r2SCAN run on BaGe4O9 (P321) finished: nearest neighbours (Ge–O) = 1.74 Å, nearest neighbours (Ba–O) = 2.73 Å